First-principles data

[r2SCAN+rVV10, against HSE06's band edges] calcite-type AlBO3 (space group R-3c), chlorine in an interstitial position (Cl_i): donor ionisation energy (EC − ED) = 4.67 eV, acceptor level above the VBM = 3.28 eV, trap depth of the deepest defect level, relative to the nearest band edge = 3.28 eV
[r2SCAN, against HSE06's band edges] Rb3In4I7 (space group R3), hydrogen in an interstitial position (H_i): donor ionisation energy (EC − ED) = 1.82 eV, acceptor level above the VBM = 1.22 eV, trap depth of the deepest defect level, relative to the nearest band edge = 1.22 eV
[r2SCAN+rVV10, against HSE06's band edges] chalcopyrite CuGaTe2 (space group I-42d), interstitial H: donor ionisation energy (EC − ED) = 0.87 eV, acceptor level above the VBM = 0.52 eV, trap depth of the deepest defect level, relative to the nearest band edge = 0.52 eV, defect formation energy of interstitial hydrogen in the +1 charge state for EF at the top of the valence band = 1.56 eV
[r2SCAN+rVV10, against HSE06's band edges] GaAlSb2 (space group I-42d), hydrogen in an interstitial position (H_i): donor ionisation energy (EC − ED) = 1.05 eV, acceptor level above the VBM = 0.37 eV, trap depth of the deepest defect level, relative to the nearest band edge = 0.37 eV, defect formation energy of interstitial hydrogen in the +1 charge state for EF at the top of the valence band = 1.56 eV